compound	space group	case	theory	result
CuO	P42/mmc	-	r2SCAN	DOS within ~0.4 eV of E_F 0.570 states/eV per atom
C54-TiSi2 (100)	-	7.1 Å slab	PBE	DOS within ~0.2 eV of E_F 0.623 states/eV per atom